Relaxed structures from a DFT study of randomly placed Mg atoms on Cu sites in Cu (Fm-3m); 5.8 per 100 lattice sites

They can include metastable forms, forms that only their symmetry keeps from distorting, and reference structures, such as a clean host or a free molecule. Many lattices were held, and may come from another functional. Learned potentials proposed many of the starting structures, and made any amorphous part.

A periodic cell (196 Cu and 12 Mg atoms), relaxed in PBEsol with the lattice free:
208
Lattice="3.5989 -8.9716 8.9953 3.5899 -7.1783 -10.7918 12.6072 5.3947 0.007" pbc="T T T"
Cu 7.16 -5.401 -9.058
Cu 9.036 -3.612 -9.063
Cu 5.333 -7.176 -9.013
Cu 10.833 -5.39 -8.992
Cu 12.603 -3.627 -8.962
Cu 16.194 -3.586 -8.973
Cu 14.442 -1.81 -8.93
Cu 8.94 -8.934 -7.27
Cu 9.053 -5.363 -7.254
Cu 5.384 -8.959 -7.18
Cu 3.57 -7.217 -7.173
Cu 10.84 -7.21 -7.235
Cu 7.129 -7.112 -7.246
Cu 5.287 -5.432 -7.22
Cu 12.618 -5.422 -7.183
Cu 16.193 -5.378 -7.206
Cu 10.843 -3.626 -7.192
Cu 14.378 -3.621 -7.202
Cu 12.595 -1.801 -7.211
Mg 7.106 -3.701 -7.128
Cu 14.423 0.015 -7.14
Cu 5.389 -10.817 -5.476
Cu 7.188 -9.002 -5.457
Cu 8.976 -10.758 -5.365
Cu 5.386 -7.167 -5.413
Cu 12.588 -7.195 -5.382
Cu 16.209 -7.15 -5.426
Mg 8.972 -7.137 -5.401
Cu 3.606 -5.39 -5.4
Cu 10.863 -5.361 -5.399
Cu 14.396 -5.402 -5.398
Cu 12.634 -3.598 -5.398
Cu 16.165 -3.61 -5.431
Cu 14.39 -1.821 -5.422
Cu 12.608 0.018 -5.41
Cu 10.789 -8.953 -5.343
Cu 7.105 -5.414 -5.318
Cu 9.037 -3.673 -5.328
Cu 5.3 -3.567 -5.325
Cu 7.155 -1.754 -5.318
Cu 10.907 -1.818 -5.333
Cu 9.054 -1.798 -3.655
Cu 8.969 -12.598 -3.603
Cu 7.188 -10.821 -3.635
Cu 14.459 -10.783 -3.592
Mg 5.399 -9.006 -3.601
Cu 8.937 -8.98 -3.572
Cu 12.598 -8.914 -3.554
Cu 16.223 -8.915 -3.64
Cu 3.585 -7.199 -3.593
Cu 14.398 -7.16 -3.584
Cu 10.81 -7.112 -3.582
Cu 18.011 -7.148 -3.633
Cu 5.347 -5.393 -3.57
Cu 12.622 -5.364 -3.602
Cu 16.176 -5.42 -3.605
Cu 7.17 -3.61 -3.628
Cu 10.822 -3.62 -3.569
Cu 14.428 -3.588 -3.62
Cu 12.603 -1.85 -3.556
Cu 5.351 -1.74 -3.602
Cu 10.85 0.008 -3.613
Mg 14.384 0.02 -3.553
Cu 7.21 0.072 -3.612
Cu 12.575 1.864 -3.604
Cu 10.741 -10.778 -3.534
Cu 7.171 -7.135 -3.512
Cu 8.994 -5.348 -3.521
Cu 3.6 -3.531 -3.549
Cu 8.892 -10.782 -1.853
Cu 12.659 -10.767 -1.867
Cu 10.77 -8.886 -1.876
Cu 8.934 -14.384 -1.813
Cu 7.172 -12.568 -1.819
Cu 10.763 -12.628 -1.836
Cu 14.408 -12.614 -1.809
Cu 5.414 -10.812 -1.759
Cu 19.747 -10.758 -1.801
Mg 16.252 -10.75 -1.78
Cu 7.209 -8.97 -1.761
Cu 14.398 -8.94 -1.842
Cu 18.042 -8.916 -1.805
Cu 16.256 -7.177 -1.821
Cu 8.983 -7.146 -1.799
Cu 12.586 -7.109 -1.813
Cu 3.637 -5.392 -1.774
Cu 10.806 -5.382 -1.772
Cu 7.171 -5.327 -1.769
Cu 14.413 -5.333 -1.825
Cu 5.362 -3.587 -1.775
Cu 9.029 -3.603 -1.769
Cu 12.595 -3.612 -1.783
Cu 16.192 -3.605 -1.755
Cu 1.773 -3.492 -1.788
Cu 14.397 -1.892 -1.77
Cu 3.602 -1.751 -1.789
Mg 7.218 -1.776 -1.793
Cu 10.78 -1.809 -1.802
Cu 9.08 0.042 -1.807
Cu 12.52 -0.006 -1.783
Cu 5.37 0.053 -1.799
Cu 10.84 1.823 -1.8
Cu 12.592 3.626 -1.803
Cu 5.377 -7.154 -1.747
Mg 10.718 -10.715 -0.138
Cu 12.598 -8.929 -0.059
Cu 7.14 -14.374 0.004
Cu 8.901 -12.613 -0.046
Cu 7.221 -10.762 0.019
Cu 14.396 -10.731 -0.013
Cu 5.437 -8.972 -0.01
Cu 8.949 -8.899 0
Cu 3.615 -7.24 0.023
Cu 10.808 -7.187 0.003
Cu 18.016 -7.16 0.043
Cu 7.176 -7.148 -0.022
Mg 14.44 -7.131 0.02
Cu 5.364 -5.373 0.025
Cu 9.002 -5.393 0.007
Cu 12.567 -5.35 0.029
Cu 16.263 -5.331 0.026
Cu 10.79 -3.6 0.007
Cu 14.393 -3.621 0.041
Cu 3.582 -3.529 -0.016
Cu 1.766 -1.776 0.016
Cu 9.062 -1.777 0.037
Cu 12.556 -1.85 0.01
Cu 5.366 -1.743 0.032
Cu 3.563 -0.006 -0.002
Cu 10.829 0.008 0.019
Mg 14.389 -0.008 0.006
Cu 7.234 0.071 0.015
Cu 5.396 1.75 0.009
Cu 9.048 1.816 -0.004
Cu 12.586 1.83 0.018
Cu 10.843 3.571 0.011
Cu 16.279 -8.947 0.064
Cu 7.2 -3.613 0.068
Cu 5.322 -3.578 1.729
Cu 7.214 -1.734 1.716
Cu 7.206 -12.543 1.812
Cu 5.432 -10.722 1.799
Cu 8.952 -10.713 1.844
Cu 7.193 -8.925 1.803
Cu 10.763 -8.935 1.842
Cu 14.477 -8.926 1.847
Cu 5.387 -7.189 1.793
Cu 8.991 -7.169 1.789
Cu 12.578 -7.193 1.839
Cu 3.613 -5.403 1.822
Cu 7.184 -5.443 1.767
Cu 10.805 -5.4 1.8
Cu 1.8 -3.555 1.834
Cu 9.047 -3.598 1.785
Cu 12.593 -3.599 1.82
Cu 16.217 -3.586 1.819
Cu 14.387 -1.851 1.834
Cu 3.554 -1.761 1.803
Cu 10.828 -1.796 1.819
Cu 5.393 0.025 1.803
Cu 9.047 0.021 1.78
Cu 12.571 -0.003 1.838
Cu 10.816 1.796 1.808
Mg 12.695 -10.711 1.895
Cu 16.282 -7.112 1.867
Cu 14.408 -5.334 1.865
Mg 7.128 -3.581 3.516
Cu 5.435 -12.503 3.6
Cu 7.174 -10.716 3.607
Cu 5.403 -8.947 3.593
Cu 8.977 -8.923 3.617
Cu 3.578 -7.206 3.588
Cu 7.186 -7.155 3.606
Cu 10.803 -7.163 3.61
Cu 14.426 -7.142 3.591
Cu 5.361 -5.439 3.598
Cu 9.022 -5.434 3.573
Cu 12.599 -5.385 3.607
Cu 16.223 -5.338 3.614
Cu 3.625 -3.597 3.577
Cu 10.821 -3.6 3.582
Cu 14.389 -3.582 3.636
Cu 9.046 -1.755 3.568
Cu 12.601 -1.796 3.612
Cu 10.813 0.009 3.611
Cu 14.407 -0.013 3.55
Cu 12.629 -8.908 3.665
Cu 5.396 -10.738 5.395
Cu 7.179 -8.942 5.398
Cu 5.37 -7.198 5.396
Cu 12.657 -7.173 5.404
Cu 8.988 -7.15 5.409
Cu 3.6 -5.397 5.36
Cu 7.155 -5.435 5.441
Cu 10.855 -5.443 5.411
Cu 14.397 -5.354 5.387
Cu 12.587 -3.58 5.404
Cu 16.21 -3.573 5.385
Cu 14.406 -1.769 5.379
Cu 10.842 -1.741 5.408
Mg 9.053 -3.612 5.477
Cu 14.434 -3.566 7.139
Cu 5.371 -8.978 7.196
Cu 3.584 -7.178 7.17
Cu 7.161 -7.21 7.202
Cu 10.83 -7.2 7.198
Cu 12.638 -5.414 7.172
Cu 9.006 -5.462 7.254

A periodic cell (196 Cu and 12 Mg atoms), relaxed in PBEsol with the lattice free:
208
Lattice="3.5899 -7.1959 -10.8034 -10.7986 3.5867 -7.2045 7.2045 10.7947 -3.5933" pbc="T T T"
Cu 0.013 7.167 -21.542
Cu -1.706 3.609 -19.803
Cu 0.039 5.387 -19.787
Mg -3.644 3.586 -18.073
Cu 0.049 7.177 -18.056
Cu -3.522 0.005 -17.963
Cu -1.726 1.749 -18.025
Cu 0.05 3.604 -18.026
Cu -1.743 5.449 -18.018
Cu 1.833 5.403 -18.014
Cu -5.363 -1.811 -17.949
Cu -5.358 -3.604 -16.202
Cu -7.188 -1.81 -16.197
Cu -3.545 -1.778 -16.197
Cu -5.376 -0.038 -16.179
Cu -1.759 0.022 -16.185
Cu 0.072 1.744 -16.189
Cu 3.519 1.822 -16.236
Cu 1.759 3.619 -16.199
Cu 5.336 3.621 -16.231
Cu -3.624 5.433 -16.175
Cu 3.582 5.38 -16.204
Cu 0.074 5.49 -16.188
Cu -1.817 7.142 -16.196
Cu 1.89 7.181 -16.199
Mg 0.017 8.956 -16.209
Cu -3.579 1.747 -16.14
Mg -1.695 3.607 -16.118
Cu -3.557 -3.608 -14.421
Mg -0.045 -3.62 -14.401
Cu -5.327 -1.818 -14.438
Cu -1.83 -1.763 -14.386
Cu 1.763 -1.796 -14.415
Cu -7.186 -0.015 -14.43
Cu -3.579 -0.002 -14.374
Cu 0 -0.031 -14.39
Cu 3.491 -0.041 -14.385
Cu -5.382 1.777 -14.392
Cu 1.795 1.792 -14.385
Cu -3.597 3.596 -14.357
Cu 7.195 3.63 -14.364
Cu 3.504 3.654 -14.387
Cu -5.378 5.415 -14.405
Cu 1.791 5.433 -14.365
Cu 5.359 5.356 -14.389
Cu -3.578 7.201 -14.399
Cu 3.598 7.17 -14.361
Cu -1.824 8.987 -14.374
Cu 1.858 8.977 -14.36
Cu -1.753 1.745 -14.339
Mg 5.283 1.792 -14.31
Cu 0.083 3.607 -14.32
Cu -1.774 5.447 -14.337
Cu 0.014 7.186 -14.332
Cu -0.015 -5.467 -12.576
Cu -1.856 -3.631 -12.557
Cu -3.589 -1.812 -12.586
Cu 3.48 -1.845 -12.606
Cu 5.336 -0.137 -12.627
Cu -5.332 -0.004 -12.608
Cu -1.795 -0.013 -12.557
Cu 1.718 -0.01 -12.587
Cu -7.154 1.73 -12.606
Cu -3.565 1.806 -12.611
Cu 0.004 1.793 -12.568
Cu 7.234 1.876 -12.602
Cu -5.411 3.592 -12.624
Cu -1.776 3.595 -12.615
Cu 9.012 3.618 -12.597
Cu -3.579 5.383 -12.608
Cu 0.006 5.403 -12.559
Cu 3.572 5.404 -12.558
Cu 7.151 5.387 -12.575
Cu -5.328 7.179 -12.628
Cu -1.795 7.212 -12.575
Cu 1.8 7.203 -12.564
Cu 5.379 7.158 -12.582
Cu -3.597 8.97 -12.602
Cu 0.007 9.012 -12.607
Cu 3.622 8.957 -12.578
Cu -1.832 10.756 -12.597
Cu 1.744 -3.581 -12.539
Cu -0.047 -1.78 -12.542
Cu 3.48 1.834 -12.545
Cu 1.785 3.62 -12.538
Cu 5.352 3.658 -12.544
Cu -0.063 -3.64 -10.797
Cu -1.821 -1.823 -10.777
Cu -7.182 -0.023 -10.81
Cu -3.588 -0.011 -10.8
Mg 3.575 -0.018 -10.752
Cu -9.033 1.745 -10.82
Cu -5.341 1.793 -10.847
Cu -1.809 1.798 -10.799
Cu 5.375 1.875 -10.827
Cu -7.141 3.632 -10.834
Cu -3.584 3.593 -10.829
Cu -0.038 3.607 -10.787
Cu 3.564 3.604 -10.766
Cu 7.205 3.602 -10.792
Cu -5.358 5.381 -10.829
Cu -1.808 5.393 -10.817
Cu 1.776 5.411 -10.777
Cu 5.382 5.398 -10.761
Cu 8.978 5.386 -10.838
Cu -3.58 7.177 -10.808
Cu -0.012 7.207 -10.805
Cu 3.585 7.185 -10.77
Cu 7.176 7.167 -10.807
Cu -5.307 8.982 -10.785
Cu -1.805 8.989 -10.807
Cu 1.799 8.981 -10.792
Cu 0.005 10.747 -10.784
Cu -3.557 10.798 -10.804
Cu -1.811 12.597 -10.778
Cu 1.747 -5.398 -10.737
Cu 3.555 -3.566 -10.707
Cu 5.399 -1.856 -10.679
Cu 1.712 -1.837 -10.739
Cu -0.013 0.002 -10.749
Cu 1.723 1.825 -10.737
Cu -7.079 8.959 -9.064
Cu 1.751 -3.628 -8.989
Cu -0.053 -1.827 -8.986
Cu -5.35 -0.049 -9.003
Cu -1.836 -0.011 -9.015
Mg -7.176 1.795 -9.005
Cu -3.614 1.791 -9.011
Cu -0.05 1.805 -8.986
Cu 3.598 1.841 -8.968
Cu -8.991 3.621 -9.035
Cu -5.326 3.622 -9.008
Cu -1.828 3.593 -9.013
Cu 1.764 3.618 -9.011
Cu 5.405 3.619 -8.999
Cu -7.156 5.348 -9.001
Cu -3.575 5.398 -9.02
Cu -0.041 5.397 -9.028
Cu 3.579 5.377 -9.001
Cu 7.244 5.391 -9.017
Cu -5.37 7.155 -9.022
Cu -1.804 7.19 -9.026
Cu 1.765 7.195 -9.012
Cu 5.397 7.173 -9.015
Cu -3.562 8.981 -9.007
Cu -0.028 8.98 -9.017
Cu 3.586 9.002 -9.002
Cu -1.781 10.79 -9.02
Cu 1.784 10.775 -9.018
Cu 0.009 12.58 -9.04
Cu 3.587 -1.826 -8.927
Cu 1.736 -0.003 -8.915
Cu 5.447 0.016 -8.92
Cu 1.74 5.387 -7.252
Cu 3.588 7.18 -7.316
Cu 5.445 8.977 -7.264
Cu 3.582 10.825 -7.25
Cu 1.779 -1.859 -7.244
Cu -1.831 -1.83 -7.211
Cu -3.603 -0.032 -7.221
Cu -0.084 -0.009 -7.236
Cu 3.634 0.009 -7.245
Cu -5.365 1.783 -7.189
Cu -1.834 1.793 -7.226
Cu 1.777 1.853 -7.244
Cu -7.189 3.63 -7.187
Cu -3.604 3.603 -7.204
Cu -0.027 3.597 -7.233
Cu 3.601 3.61 -7.232
Cu -5.371 5.404 -7.212
Cu -1.81 5.39 -7.232
Cu 5.451 5.404 -7.249
Cu -3.569 7.182 -7.229
Cu -0.046 7.192 -7.24
Cu 7.213 7.192 -7.223
Cu -1.812 8.988 -7.223
Cu 1.732 9 -7.242
Cu -0.04 10.782 -7.222
Cu 1.747 12.545 -7.227
Cu -0.045 -1.846 -5.469
Cu -3.613 1.762 -5.465
Cu 3.649 1.859 -5.458
Cu -5.423 3.598 -5.451
Cu -1.821 3.602 -5.471
Cu 1.669 7.195 -5.466
Mg 3.625 8.937 -5.464
Cu 1.773 -3.569 -5.423
Cu -1.812 -0.023 -5.438
Mg 1.805 -0.011 -5.448
Cu -0.061 1.812 -5.427
Cu 1.758 3.568 -5.409
Cu -3.606 5.43 -5.439
Cu -0.035 5.378 -5.445
Mg 3.61 5.447 -5.403
Cu -1.789 7.17 -5.42
Cu 5.523 7.205 -5.407
Cu 7.228 9.038 -5.392
Cu 5.382 10.76 -5.386
Cu -1.824 1.743 -3.665
Cu -0.083 3.613 -3.669
Cu 1.73 5.447 -3.658
Cu -0.034 -0.051 -3.638
Cu 1.824 1.82 -3.639
Cu 3.676 3.55 -3.64
Cu 5.446 9.003 -3.559
Cu 3.663 7.198 -3.489
Mg -0.073 1.769 -1.787
Mg 1.866 3.691 -1.8

A periodic cell (196 Cu and 12 Mg atoms), relaxed in PBEsol with the lattice free:
208
Lattice="0.0043 7.1699 10.7768 0.0018 -10.7533 7.1835 14.4338 0.0009 0.0051" pbc="T T T"
Cu 0.001 -1.778 1.794
Cu 3.643 -1.774 1.783
Cu 7.238 -1.764 1.785
Mg 10.778 -1.78 1.781
Cu 1.815 0.02 1.775
Cu 5.425 -0.022 1.798
Cu 12.67 0.019 1.77
Cu 8.966 0.057 1.793
Cu 14.427 -3.602 3.541
Cu 1.842 -1.754 3.53
Cu 0.012 0.077 3.526
Cu 12.634 -5.37 3.601
Cu 3.626 -3.551 3.568
Cu 7.221 -3.555 3.562
Cu 10.815 -3.586 3.636
Cu 5.434 -1.784 3.578
Cu 8.975 -1.772 3.639
Cu 12.62 -1.766 3.574
Cu 3.639 -0.01 3.574
Cu 7.215 -0.008 3.623
Cu 10.781 0.008 3.647
Cu 1.867 1.744 3.6
Cu 12.566 1.734 3.606
Cu 5.415 1.781 3.605
Cu 9.018 1.746 3.666
Cu 1.785 -7.182 5.335
Cu 5.403 -7.174 5.257
Cu 9.043 -7.167 5.344
Cu 3.632 -5.373 5.272
Cu 7.219 -5.326 5.325
Cu 1.807 -3.61 5.294
Cu 5.439 -3.566 5.332
Cu 3.606 -1.765 5.342
Cu 12.639 -7.173 5.354
Cu 10.807 -5.394 5.354
Cu 14.424 -5.361 5.378
Cu 9.016 -3.585 5.356
Cu 12.609 -3.599 5.371
Cu 7.201 -1.803 5.397
Cu 10.833 -1.791 5.381
Mg 0.014 -1.737 5.35
Cu 1.881 0.037 5.408
Cu 5.409 -0.008 5.356
Cu 12.575 0.032 5.39
Cu 0.007 1.678 5.441
Cu 3.658 1.787 5.397
Cu 7.199 1.801 5.386
Cu 10.796 1.804 5.435
Cu 1.878 3.563 5.422
Cu 5.409 3.585 5.39
Cu 9.005 -0.015 5.454
Cu 12.585 3.569 5.485
Cu 9.048 -9.016 7.125
Cu 12.618 -8.965 7.146
Mg 7.156 -7.188 7.11
Cu 10.827 -7.181 7.115
Cu 14.428 -7.206 7.137
Cu 1.774 -5.384 7.108
Cu 12.586 -5.379 7.123
Cu 0.01 -3.55 7.147
Cu 9.01 -1.855 7.146
Cu 7.149 0.012 7.128
Cu 8.984 1.849 7.142
Cu 0.027 3.524 7.12
Cu 0.004 -10.744 7.186
Cu 5.409 -9.064 7.159
Cu 1.793 -8.987 7.159
Mg 3.654 -7.159 7.164
Cu 5.45 -5.315 7.173
Cu 9.055 -5.322 7.153
Mg 3.592 -3.579 7.181
Cu 7.217 -3.596 7.177
Cu 10.835 -3.582 7.151
Cu 1.813 -1.762 7.191
Cu 5.45 -1.787 7.185
Cu 12.599 -1.785 7.202
Cu 3.685 -0.024 7.182
Cu 10.838 -0.005 7.183
Cu 14.402 0.03 7.236
Cu 1.855 1.801 7.172
Cu 5.42 1.802 7.181
Cu 12.614 1.792 7.201
Cu 3.65 3.575 7.202
Cu 7.197 3.6 7.171
Cu 10.784 3.604 7.199
Cu 14.429 -8.932 8.928
Cu 12.534 -7.21 8.947
Mg 14.423 -5.334 8.944
Mg 8.915 -0.001 8.924
Cu 10.822 1.816 8.939
Mg 0.045 5.348 8.946
Cu 10.849 -9.064 8.972
Cu 3.644 -9.006 8.997
Cu 7.172 -9 9.018
Cu 1.827 -7.215 8.993
Cu 7.218 -5.329 9.023
Cu 10.885 -5.315 8.988
Cu 5.426 -3.609 9.042
Cu 9.027 -3.585 8.987
Cu 1.818 -3.505 9.048
Cu 12.598 -3.543 8.983
Cu 7.171 -1.864 8.997
Cu 10.816 -1.827 8.969
Cu 14.402 -1.834 8.999
Mg 1.824 0.016 9.034
Cu 5.46 0.001 9.009
Cu 12.649 0.005 8.975
Cu 3.704 1.804 9.008
Cu 7.148 1.858 8.984
Cu 14.415 1.868 9.002
Cu 1.878 3.515 8.99
Cu 5.409 3.633 8.994
Cu 8.99 3.568 8.978
Cu 12.597 3.573 8.967
Cu 3.589 5.377 8.983
Cu 7.202 5.378 8.959
Cu 10.827 5.359 9
Cu 5.428 -7.16 9.061
Mg 9.114 -7.179 9.054
Cu 3.578 -5.373 9.063
Cu 3.698 -1.77 9.064
Cu 10.808 3.53 10.744
Cu 8.979 5.375 10.721
Cu 3.602 -7.195 10.788
Cu 7.206 -7.167 10.813
Cu 1.846 -5.357 10.84
Cu 5.416 -5.381 10.801
Cu 9.044 -5.311 10.822
Cu 12.578 -5.329 10.846
Cu 3.633 -3.566 10.81
Cu 7.218 -3.594 10.829
Cu 10.817 -3.537 10.81
Cu 1.808 -1.813 10.849
Cu 5.446 -1.792 10.83
Cu 8.976 -1.843 10.829
Cu 12.667 -1.838 10.815
Cu 7.19 0.002 10.841
Cu 14.373 0.007 10.815
Cu 1.831 1.835 10.843
Cu 5.43 1.812 10.813
Cu 8.963 1.844 10.81
Cu 12.671 1.85 10.794
Cu 0.039 3.576 10.832
Cu 3.637 3.597 10.799
Cu 7.19 3.619 10.783
Cu 1.85 5.377 10.817
Cu 5.418 5.406 10.769
Cu 12.641 5.358 10.771
Mg 14.406 -7.252 10.89
Cu 10.902 -7.171 10.857
Cu 0.004 -3.588 10.859
Cu 3.681 0.02 10.855
Mg 10.881 0.01 10.861
Cu 9.019 -7.144 12.542
Cu 1.809 0 12.549
Cu 0.004 -5.354 12.64
Cu 3.651 -5.387 12.565
Cu 7.217 -5.383 12.576
Cu 10.801 -5.356 12.6
Cu 1.827 -3.592 12.6
Cu 5.421 -3.597 12.582
Cu 9.02 -3.589 12.628
Cu 12.622 -3.578 12.619
Cu 0.006 -1.773 12.591
Cu 3.625 -1.799 12.584
Cu 7.22 -1.802 12.613
Cu 10.825 -1.835 12.644
Cu 5.428 -0.001 12.628
Cu 8.985 0.005 12.603
Cu 0.019 1.771 12.585
Cu 3.63 1.813 12.594
Cu 7.2 1.8 12.588
Cu 10.824 1.873 12.625
Cu 1.83 3.605 12.597
Cu 5.429 3.615 12.57
Cu 8.971 3.579 12.58
Cu 12.657 3.57 12.582
Cu 12.674 0.011 12.652
Cu 1.875 -5.398 14.328
Cu 3.622 -3.605 14.344
Cu 0.016 -3.544 14.341
Cu 1.816 -1.794 14.345
Cu 5.417 -1.822 14.346
Cu 3.588 -0.013 14.331
Cu 10.829 0.014 14.329
Cu 1.806 1.784 14.336
Cu 5.431 1.818 14.335
Cu 5.408 -5.384 14.362
Cu 9.01 -5.397 14.379
Cu 12.595 -5.378 14.357
Cu 7.213 -3.622 14.351
Cu 10.821 -3.607 14.402
Cu 9.022 -1.799 14.373
Cu 12.637 -1.793 14.379
Cu 0.021 -0.003 14.377
Cu 7.235 -0.001 14.381
Cu 9.014 1.801 14.356
Cu 1.849 -3.557 16.143
Cu 5.405 -3.613 16.136
Cu 9.021 -3.607 16.13
Cu 12.617 -3.566 16.15
Cu 7.213 -1.857 16.094
Cu 0.009 -1.821 16.143
Cu 3.629 -1.821 16.1
Cu 10.826 -1.777 16.118
Cu 3.605 -3.58 17.947
Cu 7.231 -3.582 17.935
Cu 10.836 -3.572 17.892
